Simulation summary

In3BiTe2 in I4/mmm by PBEsol -> density of states within about 0.4 eV of the Fermi level 0.360 states/eV per atom
Ba4AgZn in P4/mmm, Mg dopant on a Zn site, 1 in 4 by vdW-DF2 -> density of states within about 0.4 eV of the Fermi level 1.108 states/eV per atom
TiAuAl2 in P4/mmm, neutral Au vacancy, 32-atom cell by optB88-vdW -> density of states within about 0.4 eV of the Fermi level 0.554 states/eV per atom
Sc8CN3S3 in R-3m, neutral C antisite on the N site, 60-atom cell by LDA -> density of states within about 0.4 eV of the Fermi level 0.373 states/eV per atom
TaZn7 in Fm-3m, In dopant on a Zn site (next to 12 Zn), 1 in 28 by HSE06 -> density of states within about 0.4 eV of the Fermi level 0.258 states/eV per atom
Ta2AlC MAX phase, Si dopant on a C site, 1 in 8 by r2SCAN -> density of states within about 0.4 eV of the Fermi level 0.317 states/eV per atom
Ca2PdCuP2 in P-6m2, Mg dopant on a Ca site, 1 in 18 by HSE06 -> density of states within about 0.4 eV of the Fermi level 0.137 states/eV per atom
MoCrAs3P in Cm by r2SCAN -> density of states within about 0.4 eV of the Fermi level 0.375 states/eV per atom, energy of mixing from MoCrAs4 and MoCrP4 in the Cm structure -2.135 meV/atom
HfWTi3C5 in R3m, neutral vacant Ti site (site 3 of 3), 40-atom cell by PBEsol -> density of states within about 0.4 eV of the Fermi level 0.329 states/eV per atom
SrPt4ZnSb in P-1, neutral vacant Pt site (site 3 of 4), 42-atom cell by SOGGA -> density of states within about 0.4 eV of the Fermi level 0.376 states/eV per atom
Hf2ZrSSe3Te2 in Cm by rev-vdW-DF2 -> density of states within about 0.4 eV of the Fermi level 0.194 states/eV per atom, energy of mixing from Hf3SSe3Te2 and Zr3SSe3Te2 in the Cm structure -0.302 meV/atom
TiPt2SSe5 in P3m1 by rev-vdW-DF2 -> density of states within about 0.4 eV of the Fermi level 0.234 states/eV per atom